HSE06 hybrid DFT predicts that the Ti-O pair (TiAl–ON) in wurtzite AlN (No. 186) (charge -1, spin 3/2, about C1 symmetry, nucleus: Al with 4 N at 1.87 to 1.90 Å, 5.3 Å from the atom with the most spin) has a ²⁷Al nuclear quadrupole coupling constant (NQCC) of 2.57 MHz, an electric field gradient asymmetry parameter of 0.77, a site spin magnetisation (Voronoi-cell integration) of 0.009 electrons, a spin-up minus spin-down s occupation in the atom's PAW sphere of 0.003 electrons, an integrated p spin density inside the atomic PAW sphere of 0.003 electrons and a d-orbital spin population in the atom's PAW sphere of 0.001 electrons. PBEsol on HSE06 geometries gives a Ca-on-Al substitution (CaAl) in alpha-Al₂O₃ (charge +1, spin 1, about C1 symmetry, nucleus: Al with 6 O at 1.85 to 1.97 Å, 1.87 Å from the atom with the most spin) a ²⁷Al nuclear quadrupole coupling constant (NQCC) of 1.28 MHz and a site spin magnetisation (Voronoi-cell integration) of -0.003 electrons.